Relaxed structures from a DFT study of N on O's site near the interface of amorphous HfO2 on amorphous SiO2

They can include metastable forms and reference structures, such as a clean host or a free molecule. Learned potentials proposed many of the starting structures, and made any amorphous part.

A periodic cell (Hf40NO149Si35, charge +1), relaxed in r2SCAN:
225
Lattice="11 0 0 0 11 0 0 0 24.3671" pbc="T T T"
O 7.032 3.708 0.073
Hf 8.051 7.364 0.113
Si 7.98 2.384 0.182
Hf 3.305 10.772 0.206
O 1.216 3.268 0.547
O 0.792 8.726 0.509
O 7.009 1.27 0.93
Hf 4.347 7.62 0.88
O 9.307 2.814 1.06
Hf 10.622 4.627 1.123
O 1.621 0.281 1.248
O 6.264 8.011 1.218
Hf 10.811 10.38 1.304
O 8.741 5.835 1.446
O 9.049 8.734 1.369
Hf 7.26 10.092 1.457
O 9.029 0.159 1.949
O 3.979 0.896 1.854
O 3.397 9.271 1.877
Hf 2.23 2.114 2.055
O 0.674 5.889 2.259
O 4.185 3.386 2.499
O 3.467 6.712 2.455
Hf 5.663 1.964 2.672
O 0.194 1.472 2.92
O 5.824 10.797 2.909
O 7.386 3.029 2.955
O 0.223 9.154 2.956
Hf 9.257 1.899 3.073
O 9.835 4.143 3.207
Hf 7.923 4.981 3.15
Hf 1.664 7.665 3.179
O 7.558 9.168 3.28
O 1.573 3.506 3.398
Hf 9.354 8.314 3.371
Hf 3.721 10.467 3.485
Hf 4.019 5.094 3.644
O 5.999 5.511 3.593
O 2.559 1.026 3.918
O 8.185 0.618 4.335
Hf 0.409 5.019 4.295
O 8.357 6.687 4.276
O 10.941 7.136 4.37
O 2.76 8.77 4.469
O 5.383 1.699 4.618
O 2.213 6.003 4.577
Hf 6.676 10.139 4.819
Hf 1.124 1.999 4.968
O 10.006 2.336 5.156
O 4.682 10.201 5.213
O 3.887 3.898 5.31
O 9.293 9.126 5.276
O 7.663 4.445 5.419
O 6.17 8.208 5.415
O 4.517 6.304 5.534
Hf 6.578 6.251 5.61
O 0.295 0.18 5.666
O 1.272 3.894 5.814
Hf 9.208 0.369 6.048
O 10.198 5.331 5.99
Hf 4.158 8.377 6.1
Hf 9.851 7.338 6.16
Hf 4.457 2.207 6.307
Hf 9.11 3.647 6.533
O 2.43 1.655 6.609
Hf 2.758 5.165 6.553
O 7.302 10.686 6.671
O 8.079 6.821 7.022
O 8.393 1.864 7.14
O 0.441 8.065 7.149
Hf 0.825 10.117 7.227
O 3.193 7.02 7.412
O 2.764 9.687 7.381
O 4.892 0.575 7.521
O 5.913 2.905 7.57
O 9.803 10.335 7.747
O 3.416 3.719 7.934
O 5.106 8.75 7.88
O 0.016 3.086 8.026
O 1.244 5.557 8.032
O 5.82 5.787 8.066
Hf 6.777 1.015 8.192
O 8.833 4.303 8.438
Hf 1.841 2.284 8.481
O 0.863 0.517 8.67
Hf 1.753 7.454 8.737
Hf 7.762 6.024 8.873
Hf 4.043 10.352 8.925
Hf 5.105 4.022 9.221
Hf 10.826 4.661 9.245
Hf 4.951 7.379 9.33
O 3.318 1.283 9.486
O 9.696 6.487 9.464
O 8.426 1.172 9.633
O 0.513 9.016 9.575
O 6.137 10.457 9.562
O 3.247 8.493 9.68
Hf 10.069 10.916 9.699
O 6.992 7.58 9.842
O 3.818 5.809 9.909
O 5.957 2.219 10.037
O 6.881 4.642 10.177
O 1.376 3.607 10.294
O 1.134 6.397 10.49
Hf 7.954 2.934 10.601
O 9.073 9.317 10.586
Hf 10.489 7.808 10.763
O 9.812 3.748 10.905
O 3.987 3.66 10.992
Hf 7.067 9.389 10.959
O 10.825 0.976 11.13
O 3.925 10.584 11.218
O 5.184 8.324 11.291
Hf 4.178 1.685 11.369
Hf 2.606 5.11 11.426
Hf 0.263 2.682 11.917
Si 4.183 9.291 12.149
O 7.34 10.883 12.182
O 2.36 1.914 12.317
O 7.817 2.442 12.457
O 9.523 6.803 12.486
N 10.789 7.702 12.747
O 5.401 1.547 12.891
O 2.879 8.691 12.915
O 1.026 4.406 13.021
O 3.502 5.92 12.989
Si 6.966 1.185 13.059
O 7.37 8.219 13.09
O 5.19 9.72 13.382
Si 8.462 7.178 13.718
Si 1.854 1.439 13.82
O 0.325 1.915 13.771
O 2.003 10.862 13.949
Si 6.142 8.683 14.162
O 9.665 4.13 14.275
O 7.748 5.851 14.252
Si 2.346 9.357 14.316
Si 4.338 6.024 14.361
O 5.377 7.295 14.388
Si 10.969 7.571 14.446
Si 0.257 4.548 14.489
O 7.382 0.925 14.597
O 5.084 4.594 14.579
O 2.801 2.172 14.878
O 0.422 6.112 14.885
O 9.404 7.818 14.872
O 1.013 8.674 14.899
Si 8.423 4.678 15.184
O 6.974 9.414 15.338
O 3.444 9.274 15.492
O 7.216 3.737 15.728
O 3.48 6.271 15.73
O 0.719 3.809 15.84
Si 7.633 10.874 15.777
Si 5.6 3.871 15.947
O 9.195 10.921 16.231
O 4.947 2.415 16.252
Si 3.396 1.969 16.367
O 9.161 5.305 16.466
O 3.085 0.467 16.839
O 0.315 1.391 16.886
Si 3.386 9.904 16.988
O 6.855 0.302 17.117
Si 0.909 2.9 17.154
O 5.073 4.79 17.193
Si 4.2 6.171 17.191
O 2.515 2.87 17.389
O 5.3 7.331 17.442
Si 9.988 0.644 17.461
O 4.792 9.826 17.688
O 2.386 9.027 17.898
Si 8.937 5.683 18.012
O 9.149 1.812 18.246
O 7.603 6.515 18.154
Si 6.176 10.357 18.219
O 3.083 6.439 18.332
O 0.177 3.444 18.5
O 10.185 6.566 18.505
O 7.028 9.015 18.541
Si 6.446 7.501 18.576
O 10.317 10.538 18.598
O 8.735 4.339 18.872
Si 2.604 7.854 19.009
Si 9.706 3.082 19.102
O 5.943 0.216 19.545
O 1.214 7.618 19.728
Si 10.677 7.229 19.886
O 5.921 7.1 20.059
O 3.663 8.366 20.141
Si 9.866 10.186 20.119
O 9.862 8.58 20.264
O 8.392 10.742 20.47
Si 6.995 0.51 20.715
O 9.693 2.813 20.712
O 7.2 2.098 20.788
O 10.497 6.146 21.084
Si 4.73 7.555 21.061
O 10.908 10.9 21.14
Si 8.356 2.84 21.636
O 3.935 6.29 21.681
O 7.829 4.319 22.005
O 6.306 0.013 22.08
O 5.403 8.514 22.209
Si 0.433 0.345 22.593
O 1 1.882 22.568
O 5.21 4.236 22.646
Si 10.687 6.574 22.638
O 1.054 7.507 22.583
O 2.602 4.127 22.765
Si 3.886 5.156 22.853
O 1.735 10.297 22.921
O 8.516 2.03 23.049
Si 6.123 9.729 23.007
Si 6.696 4.638 23.131
O 9.446 7.444 23.131
Si 1.982 2.809 23.485
O 6.782 6.176 23.532
Si 1.601 8.688 23.504
O 10.81 5.332 23.678
O 10.441 0.043 23.803
O 3.192 8.634 23.829
O 7.506 9.339 23.763
O 3.11 1.796 24.071
O 3.947 5.941 24.259
O 5.264 10.22 24.319

A periodic cell (Hf40NO149Si35, charge +1), relaxed in r2SCAN:
225
Lattice="11 0 0 0 11 0 0 0 24.3671" pbc="T T T"
O 7.03 3.704 0.072
Hf 8.048 7.364 0.108
Si 7.981 2.38 0.178
Hf 3.301 10.767 0.207
O 1.214 3.266 0.548
O 0.786 8.714 0.498
O 7.011 1.262 0.922
Hf 4.344 7.615 0.882
O 9.309 2.811 1.057
Hf 10.621 4.627 1.117
O 1.612 0.272 1.248
O 6.262 8.012 1.222
Hf 10.807 10.36 1.292
O 8.741 5.821 1.423
O 9.045 8.725 1.372
Hf 7.26 10.089 1.458
O 9.035 0.154 1.947
O 3.971 0.89 1.854
O 3.394 9.265 1.875
Hf 2.222 2.108 2.056
O 0.666 5.888 2.263
O 4.182 3.376 2.495
O 3.46 6.707 2.455
Hf 5.66 1.956 2.667
O 0.201 1.484 2.927
O 7.385 3.016 2.945
O 5.82 10.795 2.903
O 0.223 9.142 2.953
Hf 9.261 1.894 3.07
Hf 7.914 4.969 3.12
O 9.83 4.143 3.203
Hf 1.662 7.655 3.186
O 7.564 9.179 3.288
O 1.583 3.511 3.401
Hf 9.354 8.31 3.38
Hf 3.713 10.462 3.486
Hf 4.006 5.08 3.639
O 5.987 5.505 3.564
O 2.559 1.026 3.919
O 8.342 6.678 4.244
O 8.192 0.616 4.337
Hf 0.403 5.013 4.3
O 10.933 7.127 4.383
O 2.756 8.768 4.471
O 5.396 1.694 4.617
O 2.209 6 4.579
Hf 6.668 10.153 4.817
Hf 1.128 2.001 4.974
O 10.008 2.338 5.154
O 4.673 10.207 5.213
O 3.895 3.897 5.313
O 9.303 9.11 5.287
O 7.644 4.437 5.395
O 6.163 8.218 5.398
O 4.519 6.306 5.53
Hf 6.577 6.263 5.561
O 0.301 0.181 5.67
O 1.277 3.897 5.818
O 10.189 5.319 5.996
Hf 9.215 0.361 6.051
Hf 4.155 8.378 6.103
Hf 9.857 7.33 6.18
Hf 4.47 2.205 6.308
Hf 9.08 3.641 6.511
O 2.443 1.654 6.606
Hf 2.763 5.165 6.558
O 7.308 10.674 6.671
O 8.055 6.806 6.995
O 8.395 1.854 7.139
O 0.458 8.055 7.145
Hf 0.835 10.104 7.223
O 3.179 7.026 7.409
O 2.777 9.696 7.374
O 4.903 0.569 7.523
O 5.925 2.898 7.576
O 9.811 10.328 7.747
O 3.425 3.713 7.933
O 5.11 8.736 7.883
O 0.022 3.062 8.014
O 1.258 5.545 8.051
O 5.802 5.776 8.089
Hf 6.789 0.997 8.199
O 8.826 4.29 8.423
Hf 1.852 2.272 8.479
O 0.882 0.501 8.67
Hf 7.743 6.008 8.848
Hf 1.748 7.45 8.76
Hf 4.052 10.349 8.926
Hf 5.107 4.011 9.224
Hf 10.82 4.631 9.213
O 9.722 6.51 9.333
Hf 4.948 7.373 9.339
O 3.33 1.281 9.486
O 8.437 1.146 9.634
O 0.493 9.001 9.57
O 6.143 10.438 9.566
O 3.244 8.496 9.68
Hf 10.096 10.878 9.704
O 7.002 7.56 9.846
O 3.794 5.814 9.912
O 5.961 2.203 10.04
O 6.891 4.625 10.171
O 1.378 3.596 10.283
O 1.114 6.4 10.524
Hf 7.958 2.91 10.595
O 9.083 9.296 10.605
Hf 10.426 7.724 10.736
O 9.814 3.731 10.879
O 3.994 3.657 10.994
Hf 7.074 9.37 10.974
O 10.832 0.957 11.132
O 3.929 10.582 11.219
O 5.181 8.317 11.291
Hf 4.185 1.681 11.371
Hf 2.6 5.096 11.427
Hf 0.262 2.673 11.901
Si 4.185 9.29 12.149
O 7.34 10.876 12.182
O 2.362 1.917 12.311
N 9.621 6.784 12.432
O 7.828 2.431 12.454
O 10.861 7.704 12.769
O 5.407 1.546 12.894
O 2.877 8.692 12.913
O 1.019 4.397 13.006
O 3.486 5.915 12.992
Si 6.972 1.179 13.06
O 7.345 8.215 13.076
O 5.185 9.717 13.387
Si 8.482 7.176 13.657
Si 1.855 1.449 13.814
O 0.325 1.92 13.764
O 2.01 10.871 13.947
Si 6.138 8.674 14.162
O 9.649 4.125 14.277
O 7.744 5.881 14.256
Si 2.35 9.366 14.31
Si 4.324 6.024 14.363
O 5.358 7.295 14.392
Si 10.96 7.583 14.441
Si 0.239 4.545 14.464
O 7.386 0.92 14.597
O 5.072 4.595 14.582
O 0.416 6.122 14.829
O 9.41 7.888 14.805
O 2.8 2.184 14.873
O 1.003 8.687 14.872
Si 8.413 4.702 15.177
O 6.971 9.408 15.338
O 3.43 9.273 15.497
O 7.211 3.76 15.733
O 3.463 6.271 15.731
O 0.716 3.834 15.827
Si 7.632 10.867 15.775
Si 5.594 3.88 15.951
O 9.195 10.915 16.23
O 4.943 2.423 16.256
Si 3.39 1.979 16.363
O 9.162 5.338 16.452
O 3.074 0.476 16.831
O 0.304 1.408 16.868
Si 3.377 9.914 16.989
O 6.854 0.3 17.114
Si 0.899 2.916 17.138
O 5.062 4.799 17.196
Si 4.187 6.177 17.191
O 2.505 2.882 17.378
O 5.285 7.34 17.443
Si 9.985 0.651 17.453
O 4.783 9.84 17.689
O 2.378 9.038 17.902
Si 8.93 5.696 18.002
O 7.594 6.526 18.148
O 9.143 1.817 18.238
Si 6.17 10.364 18.219
O 3.069 6.446 18.332
O 0.167 3.458 18.484
O 10.178 6.575 18.501
O 7.014 9.019 18.547
Si 6.434 7.505 18.575
O 10.325 10.55 18.593
O 8.724 4.346 18.851
Si 2.596 7.862 19.011
Si 9.697 3.092 19.089
O 5.939 0.228 19.542
O 1.204 7.63 19.729
Si 10.668 7.237 19.883
O 5.912 7.095 20.057
O 3.656 8.367 20.144
Si 9.866 10.195 20.111
O 9.852 8.589 20.257
O 8.393 10.758 20.458
Si 6.994 0.518 20.711
O 9.686 2.827 20.7
O 7.195 2.106 20.79
O 10.487 6.151 21.078
Si 4.724 7.554 21.061
O 10.91 10.901 21.135
Si 8.355 2.848 21.632
O 3.931 6.29 21.684
O 7.827 4.326 22.007
O 6.311 0.011 22.076
O 5.402 8.514 22.206
Si 0.431 0.342 22.59
O 0.995 1.879 22.569
O 5.207 4.234 22.646
Si 10.687 6.572 22.632
O 1.054 7.503 22.572
O 2.601 4.122 22.765
Si 3.882 5.153 22.854
O 1.734 10.292 22.918
O 8.521 2.035 23.043
Si 6.122 9.729 23.004
Si 6.692 4.637 23.133
O 9.446 7.441 23.13
Si 1.979 2.806 23.486
O 6.773 6.175 23.536
Si 1.601 8.681 23.496
O 10.815 5.33 23.671
O 10.437 0.035 23.796
O 3.191 8.627 23.827
O 7.503 9.338 23.762
O 3.105 1.79 24.072
O 3.942 5.936 24.262
O 5.259 10.222 24.312

A periodic cell (Hf40NO149Si35, charge +1), relaxed in r2SCAN:
225
Lattice="11 0 0 0 11 0 0 0 24.3671" pbc="T T T"
O 7.027 3.722 0.057
Hf 8.039 7.376 0.098
Si 7.965 2.394 0.176
Hf 3.289 10.787 0.219
O 0.782 8.731 0.5
O 1.194 3.284 0.551
O 6.996 1.29 0.94
Hf 4.331 7.629 0.886
O 9.294 2.833 1.05
Hf 10.606 4.652 1.131
O 6.249 8.011 1.2
O 1.598 0.295 1.256
Hf 10.793 10.378 1.278
O 9.041 8.755 1.353
Hf 7.252 10.115 1.45
O 8.721 5.866 1.459
O 9.028 0.181 1.939
O 3.966 0.917 1.86
O 3.383 9.29 1.888
Hf 2.214 2.136 2.059
O 0.66 5.917 2.264
O 4.18 3.412 2.508
O 3.455 6.73 2.468
Hf 5.655 1.989 2.679
O 0.194 1.539 2.926
O 0.209 9.175 2.945
O 5.818 10.82 2.914
O 7.376 3.058 2.959
Hf 9.249 1.928 3.061
O 9.824 4.172 3.208
Hf 7.905 5.013 3.173
Hf 1.657 7.698 3.185
O 7.542 9.174 3.262
O 1.59 3.55 3.412
Hf 9.342 8.327 3.358
Hf 3.714 10.494 3.493
O 5.98 5.529 3.633
Hf 3.996 5.11 3.663
O 2.552 1.056 3.925
O 8.175 0.643 4.316
Hf 0.398 5.058 4.298
O 8.351 6.713 4.293
O 10.934 7.173 4.372
O 2.735 8.808 4.483
O 5.361 1.734 4.622
O 2.198 6.039 4.594
Hf 6.679 10.141 4.815
Hf 1.117 2.043 4.965
O 9.999 2.369 5.158
O 4.687 10.211 5.209
O 3.858 3.937 5.337
O 9.27 9.159 5.255
O 7.664 4.473 5.437
O 6.167 8.217 5.426
O 0.289 0.212 5.623
O 4.493 6.332 5.569
Hf 6.556 6.266 5.652
O 1.245 3.936 5.836
Hf 9.2 0.413 6.029
O 10.194 5.378 5.992
Hf 4.139 8.4 6.111
Hf 9.836 7.383 6.158
Hf 4.439 2.239 6.31
Hf 9.123 3.686 6.541
O 2.413 1.688 6.614
Hf 2.727 5.203 6.583
O 7.299 10.721 6.66
O 8.087 6.848 7.05
O 8.383 1.905 7.129
O 0.42 8.101 7.171
Hf 0.833 10.151 7.176
O 3.152 7.058 7.441
O 2.768 9.724 7.371
O 4.881 0.605 7.51
O 5.891 2.937 7.578
O 9.819 10.371 7.703
O 5.097 8.772 7.877
O 3.388 3.753 7.955
O 0.005 3.112 8.062
O 1.207 5.604 8.117
O 5.809 5.8 8.06
Hf 6.771 1.05 8.177
O 8.845 4.344 8.443
Hf 1.83 2.308 8.493
O 0.869 0.526 8.641
Hf 1.723 7.503 8.798
Hf 7.754 6.045 8.896
Hf 4.041 10.384 8.92
Hf 5.089 4.04 9.238
Hf 10.796 4.679 9.297
Hf 4.929 7.392 9.32
O 3.307 1.306 9.498
O 6.134 10.491 9.528
O 8.417 1.201 9.617
O 0.502 9.042 9.623
O 9.631 6.478 9.657
O 3.244 8.534 9.688
Hf 10.065 10.93 9.656
O 6.954 7.594 9.824
O 3.804 5.825 9.927
O 5.942 2.234 10.046
O 6.871 4.648 10.179
O 1.363 3.638 10.326
O 9.007 9.313 10.371
Hf 7.935 2.933 10.619
O 1.141 6.501 10.623
O 9.796 3.741 10.941
Hf 10.47 7.876 10.86
Hf 7.069 9.418 10.902
O 3.977 3.674 11.021
O 10.815 0.976 11.112
O 3.977 10.602 11.212
O 5.203 8.328 11.275
Hf 4.177 1.696 11.385
Hf 2.603 5.131 11.46
Hf 0.259 2.666 11.921
Si 4.215 9.299 12.132
O 7.345 10.877 12.169
O 2.346 1.852 12.317
O 7.806 2.434 12.47
O 10.213 8.718 12.659
O 2.884 8.703 12.837
O 5.401 1.53 12.905
N 10.101 7.207 12.925
O 1.069 4.37 13.049
O 3.508 5.942 13.013
Si 6.967 1.165 13.065
O 7.456 8.203 13.116
O 5.217 9.686 13.383
Si 1.833 1.385 13.819
O 0.322 1.922 13.784
Si 8.574 7.265 13.849
O 1.888 10.803 13.963
Si 6.19 8.657 14.145
O 7.897 5.852 14.203
Si 2.295 9.295 14.242
O 9.705 4.05 14.286
Si 4.368 6.018 14.371
O 5.433 7.266 14.393
Si 0.298 4.432 14.523
Si 10.88 7.405 14.546
O 7.393 0.899 14.599
O 5.098 4.576 14.559
O 1.001 8.493 14.719
O 2.813 2.093 14.865
O 0.449 5.991 14.966
Si 8.467 4.648 15.166
O 9.406 7.805 15.165
O 7.006 9.392 15.332
O 3.378 9.215 15.43
O 7.234 3.727 15.677
O 3.522 6.254 15.748
Si 7.676 10.847 15.769
O 0.749 3.707 15.881
Si 5.62 3.833 15.913
O 4.984 2.366 16.196
O 9.245 10.905 16.198
Si 3.439 1.907 16.343
O 9.178 5.249 16.476
O 3.138 0.408 16.823
O 0.382 1.304 16.925
Si 3.417 9.838 16.925
O 6.931 0.256 17.135
Si 0.97 2.811 17.197
O 5.087 4.721 17.18
Si 4.23 6.11 17.21
O 2.581 2.801 17.392
Si 10.02 0.591 17.457
O 5.341 7.248 17.49
O 4.868 9.746 17.534
O 2.441 8.975 17.873
Si 8.984 5.638 18.022
O 9.194 1.773 18.236
O 7.648 6.456 18.215
Si 6.199 10.29 18.184
O 3.103 6.382 18.344
O 0.249 3.354 18.55
O 10.235 6.53 18.497
Si 6.483 7.439 18.62
O 7.044 8.957 18.557
O 10.305 10.473 18.591
O 8.809 4.293 18.883
Si 2.639 7.814 18.999
Si 9.756 3.022 19.118
O 5.918 0.142 19.51
O 1.244 7.611 19.724
Si 10.709 7.205 19.88
O 5.957 7.058 20.109
O 3.707 8.342 20.113
Si 9.856 10.149 20.117
O 9.878 8.544 20.27
O 8.374 10.694 20.459
Si 6.972 0.464 20.679
O 7.191 2.051 20.747
O 9.691 2.748 20.726
O 10.52 6.13 21.086
Si 4.744 7.537 21.073
O 10.895 10.89 21.127
Si 8.332 2.796 21.617
O 3.916 6.293 21.689
O 7.804 4.281 21.967
O 6.275 10.997 22.052
O 5.389 8.502 22.229
Si 0.422 0.349 22.576
O 0.988 1.887 22.564
O 5.197 4.24 22.642
Si 10.684 6.585 22.635
O 1.052 7.517 22.576
O 2.587 4.136 22.775
Si 3.875 5.158 22.861
O 1.728 10.307 22.916
O 8.477 2.008 23.044
Si 6.103 9.734 23.008
Si 6.693 4.635 23.104
O 9.441 7.459 23.119
Si 1.96 2.819 23.49
O 6.804 6.175 23.49
Si 1.596 8.698 23.497
O 10.798 5.353 23.688
O 10.427 0.047 23.783
O 3.184 8.647 23.837
O 7.492 9.357 23.761
O 3.088 1.811 24.085
O 3.948 5.947 24.267
O 5.251 10.244 24.317

A periodic cell (Hf40NO149Si35, charge +2, net moment 1 μB), relaxed in HSE06:
225
Lattice="11 0 0 0 11 0 0 0 24.3671" pbc="T T T"
O 7.026 3.67 0.101
Hf 8.056 7.35 0.086
Si 7.99 2.354 0.183
Hf 3.278 10.741 0.213
O 0.769 8.667 0.42
O 1.206 3.252 0.543
O 7.032 1.226 0.926
Hf 4.357 7.611 0.87
O 9.323 2.798 1.042
Hf 10.638 4.64 1.094
O 6.278 8.013 1.233
Hf 10.804 10.274 1.209
O 1.583 0.241 1.264
O 8.767 5.764 1.335
O 9.046 8.693 1.381
Hf 7.287 10.063 1.467
O 3.965 0.858 1.848
O 9.097 0.143 1.938
O 3.376 9.236 1.878
Hf 2.229 2.098 2.048
O 0.658 5.905 2.28
O 3.469 6.691 2.441
O 4.21 3.342 2.46
Hf 5.679 1.926 2.62
O 7.413 2.967 2.917
O 0.257 9.101 2.912
O 5.83 10.78 2.882
O 0.266 1.58 2.978
Hf 7.912 4.923 3.008
Hf 9.311 1.888 3.05
O 9.846 4.147 3.181
Hf 1.707 7.645 3.195
O 7.63 9.238 3.322
O 1.689 3.569 3.397
Hf 9.397 8.322 3.409
O 5.98 5.484 3.459
Hf 3.711 10.452 3.481
Hf 3.991 5.034 3.592
O 2.601 1.045 3.927
O 8.326 6.67 4.083
O 8.264 0.623 4.347
Hf 0.42 5.025 4.283
O 10.961 7.132 4.437
O 2.783 8.77 4.481
O 5.466 1.674 4.593
O 2.24 6.004 4.577
Hf 6.682 10.226 4.806
Hf 1.163 2.035 4.964
O 10.037 2.368 5.162
O 4.683 10.233 5.2
O 3.946 3.917 5.31
O 7.622 4.456 5.303
O 9.379 9.066 5.339
Hf 6.628 6.34 5.361
O 6.19 8.289 5.369
O 4.585 6.331 5.522
O 0.353 0.211 5.685
O 1.308 3.922 5.818
O 10.194 5.314 5.979
Hf 9.276 0.387 6.062
Hf 4.197 8.405 6.108
Hf 4.517 2.205 6.253
Hf 9.928 7.326 6.251
Hf 9.028 3.681 6.434
Hf 2.804 5.191 6.54
O 2.503 1.69 6.599
O 7.374 10.691 6.666
O 8.019 6.754 6.928
O 8.447 1.876 7.142
O 0.524 8.056 7.214
Hf 0.911 10.096 7.205
O 2.864 9.769 7.314
O 3.186 7.056 7.393
O 4.971 0.604 7.496
O 5.986 2.902 7.542
O 9.894 10.36 7.764
O 3.473 3.751 7.938
O 5.144 8.737 7.91
O 0.076 3.025 8.081
O 1.295 5.535 8.063
Hf 6.854 1.001 8.174
O 5.71 5.78 8.29
O 8.871 4.344 8.353
Hf 1.911 2.293 8.459
O 1.005 0.461 8.691
Hf 7.715 6.008 8.809
Hf 1.854 7.383 8.862
Hf 4.081 10.416 8.895
Hf 5.186 3.935 9.167
Hf 10.835 4.638 9.181
O 9.703 6.576 9.217
Hf 4.947 7.432 9.387
O 3.417 1.366 9.491
O 6.182 10.463 9.533
O 8.49 1.13 9.636
O 0.531 8.957 9.632
O 3.267 8.64 9.665
Hf 10.178 10.909 9.704
O 7.028 7.568 9.873
O 6.024 2.195 10.04
O 3.483 6.108 9.959
O 6.975 4.578 10.142
O 1.404 3.633 10.318
Hf 8.003 2.877 10.616
O 0.955 6.35 10.572
Hf 10.391 7.733 10.626
O 9.121 9.348 10.634
O 4.054 3.773 10.932
O 9.826 3.781 10.874
Hf 7.091 9.419 10.927
O 10.877 1.01 11.132
O 3.981 10.682 11.237
O 5.207 8.407 11.314
Hf 4.203 1.769 11.387
Hf 2.584 5.125 11.445
Hf 0.28 2.73 11.893
Si 4.188 9.375 12.148
O 7.285 10.851 12.225
O 2.396 2.026 12.346
O 7.892 2.386 12.471
N 9.428 6.937 12.459
O 10.646 7.438 12.784
O 2.846 8.759 12.842
O 5.437 1.624 12.892
O 0.965 4.454 13.045
O 3.474 5.904 13.045
Si 6.976 1.184 13.081
O 7.28 8.209 13.155
O 5.11 9.758 13.457
Si 1.86 1.514 13.828
O 0.338 2 13.773
Si 8.319 7.178 13.83
O 1.982 10.928 13.898
Si 6.059 8.715 14.217
Si 2.291 9.416 14.233
O 9.621 4.161 14.31
O 7.68 5.836 14.357
Si 4.302 6.018 14.419
Si 0.224 4.513 14.52
O 5.309 7.32 14.452
Si 10.904 7.537 14.53
O 7.359 0.927 14.622
O 5.079 4.606 14.644
O 0.89 8.736 14.67
O 2.795 2.196 14.918
O 0.403 6.109 14.909
O 9.363 7.844 14.88
Si 8.389 4.656 15.262
O 6.95 9.426 15.361
O 3.28 9.258 15.478
O 7.19 3.72 15.804
O 3.44 6.241 15.784
Si 7.629 10.881 15.798
O 0.693 3.822 15.883
Si 5.57 3.861 16.009
O 9.202 10.929 16.207
O 4.922 2.403 16.299
Si 3.371 1.966 16.409
O 9.156 5.307 16.504
O 3.035 0.462 16.85
O 0.298 1.4 16.895
Si 3.348 9.901 16.969
O 6.903 0.295 17.164
Si 0.888 2.898 17.194
Si 4.154 6.139 17.248
O 5.032 4.767 17.253
O 2.491 2.867 17.425
Si 9.967 0.653 17.457
O 5.245 7.303 17.504
O 4.82 9.836 17.518
O 2.414 9.024 17.934
Si 8.918 5.69 18.05
O 7.575 6.511 18.149
O 9.132 1.828 18.227
Si 6.148 10.339 18.203
O 3.029 6.414 18.374
O 0.157 3.439 18.533
O 10.16 6.592 18.506
Si 6.413 7.474 18.609
O 6.967 8.992 18.564
O 10.28 10.537 18.581
O 8.723 4.346 18.9
Si 2.596 7.846 19.043
Si 9.679 3.077 19.117
O 5.877 0.183 19.532
O 1.184 7.661 19.727
Si 10.657 7.25 19.888
O 5.926 7.059 20.094
Si 9.832 10.193 20.103
O 3.669 8.33 20.167
O 9.829 8.59 20.262
O 8.355 10.747 20.436
Si 6.943 0.481 20.695
O 9.641 2.78 20.715
O 7.144 2.067 20.794
O 10.48 6.147 21.063
Si 4.73 7.511 21.088
O 10.892 10.905 21.103
Si 8.306 2.803 21.637
O 3.934 6.244 21.688
O 7.796 4.28 22.024
O 6.273 10.957 22.055
O 5.402 8.456 22.243
O 1.069 7.492 22.512
Si 0.438 0.329 22.551
O 1.007 1.861 22.551
Si 10.704 6.563 22.613
O 5.197 4.198 22.689
O 2.602 4.096 22.776
Si 3.878 5.125 22.87
O 1.736 10.276 22.883
O 8.486 1.995 23.044
Si 6.108 9.698 23.013
O 9.461 7.421 23.123
Si 6.681 4.602 23.162
Si 1.611 8.663 23.44
Si 1.97 2.785 23.486
O 6.772 6.138 23.562
O 10.44 0.014 23.749
O 10.864 5.333 23.653
O 3.185 8.618 23.823
O 7.498 9.326 23.765
O 3.077 1.769 24.102
O 3.938 5.932 24.263
O 5.237 10.191 24.308
